Computed values

[rev-vdW-DF2] clean rhodium (111) surface, ordered monolayer of the carboxylic acid C7HF5O2 (R-COOH → RCOO* + ½ H2, R = pentafluorophenyl), 3.22 molecules per nm², 2 per cell (remark: not checked against measurements): monolayer formation energy per molecule from the uncoated substrate and the vapor (negative values favorable) = -1.30 eV, grafting energy per unit area from the vapour onto the ungrafted surface (negative = favourable) = -4.2 eV/nm², bare-substrate work function = 5.45 eV
[rev-vdW-DF2] bare (110) surface of NiAl, ordered monolayer of the thiol C6HF5S (R-SH → RS* + ½ H2, R = pentafluorophenyl), 4.33 molecules per nm², 2 per cell (remark: not checked against measurements): monolayer formation energy per molecule from the uncoated substrate and the vapor (negative values favorable) = -1.25 eV, grafting energy per unit area from the vapour onto the ungrafted surface (negative = favourable) = -5.4 eV/nm², bare-substrate work function = 4.92 eV
[optB88-vdW on rev-vdW-DF2 geometries] clean nickel (111) surface, ordered monolayer of the phosphonic acid C8H19O3P (R-PO(OH)2 → RPO3* + H2, R = octyl), 3.85 molecules per nm², 1 per cell (remark: not checked against measurements): monolayer formation energy per molecule from the uncoated substrate and the vapor (negative values favorable) = -1.36 eV
[r²SCAN+rVV10 on rev-vdW-DF2 geometries] clean rutile GeO2(110) slab, ordered monolayer of the amine C10H6F17N (R-NH2 → RNH2*, R = 1H,1H,2H,2H-perfluorodecyl), 2.8 molecules per nm², 1 per cell (remark: not checked against measurements; sensitive to the slab's thickness): monolayer formation energy per molecule from the uncoated substrate and the vapor (negative values favorable) = -2.80 eV
[BEEF-vdW on rev-vdW-DF2 geometries] bare (1-102) surface of α-Al2O3, ordered monolayer of the phosphonic acid C4H11O3P (R-PO(OH)2 → RPO3H* + H*, R = butyl, H* on a surface anion), 4.11 molecules per nm², 1 per cell (remark: not checked against measurements): monolayer formation energy per molecule from the uncoated substrate and the vapor (negative values favorable) = -3.66 eV
[r²SCAN+rVV10 on rev-vdW-DF2 geometries] clean gold (111) surface, ordered monolayer of the amine C12H27N (R-NH2 → RNH2*, R = dodecyl), 5.49 molecules per nm², 2 per cell (remark: not checked against measurements; without the herringbone reconstruction; not every molecule is bonded to the surface): monolayer formation energy per molecule from the uncoated substrate and the vapor (negative values favorable) = -1.65 eV
[r²SCAN+rVV10 on rev-vdW-DF2 geometries] clean aluminum (111) surface, ordered monolayer of the thiol C12H26S (R-SH → RS* + ½ H2, R = dodecyl), 4.84 molecules per nm², 1 per cell (remark: not checked against measurements; a thicker slab binds a little more weakly): monolayer formation energy per molecule from the uncoated substrate and the vapor (negative values favorable) = -2.02 eV
[BEEF-vdW on rev-vdW-DF2 geometries] 4H-SiC(0001), with one OH on each top Si atom, ordered monolayer of the aminosilane C12H29NSi (O-H* + R-SiMe2(NMe2) → O-SiMe2R* + HNMe2, R = octyl), 2.04 molecules per nm², 1 per cell (remark: not checked against measurements; on the hexagonally stacked one of this polytype's two terraces): monolayer formation energy per molecule from the uncoated substrate and the vapor (negative values favorable) = -0.60 eV
[optB88-vdW on rev-vdW-DF2 geometries] bare Ag(111), ordered monolayer of the phosphonic acid C12H24F3O3P (R-PO(OH)2 → RPO3H* + ½ H2, R = 12,12,12-trifluorododecyl), 3.97 molecules per nm², 2 per cell (remark: not checked against measurements): monolayer formation energy per molecule from the uncoated substrate and the vapor (negative values favorable) = -2.68 eV
[optB88-vdW on rev-vdW-DF2 geometries] clean ruthenium (0001) surface, ordered monolayer of the phosphonic acid C12H27O3P (R-PO(OH)2 → RPO3H* + ½ H2, R = dodecyl), 4.54 molecules per nm², 2 per cell (remark: not checked against measurements): monolayer formation energy per molecule from the uncoated substrate and the vapor (negative values favorable) = -3.50 eV
[rev-vdW-DF2] bare Ir(111), ordered monolayer of the phosphonic acid C18H39O3P (R-PO(OH)2 → RPO3* + H2, R = octadecyl), 5.24 molecules per nm², 1 per cell (remark: not checked against measurements; a thicker slab probably binds a little more strongly): monolayer formation energy per molecule from the uncoated substrate and the vapor (negative values favorable) = -2.27 eV, grafting energy per unit area from the vapour onto the ungrafted surface (negative = favourable) = -11.9 eV/nm²
[BEEF-vdW on rev-vdW-DF2 geometries] bare Co(0001), ordered monolayer of the alkyne C8H6 (R-C≡CH → RCC* + ½ H2, R = phenyl), 3.17 molecules per nm², 1 per cell (remark: not checked against measurements): monolayer formation energy per molecule from the uncoated substrate and the vapor (negative values favorable) = -1.59 eV, bare-substrate work function = 5.14 eV